Formula & Symmetry & Method & Volume per atom [Å³/atom] \\
\hline
rhombohedral NaLiNb$_2$O$_6$ & R3 & PBE & 12.4 \\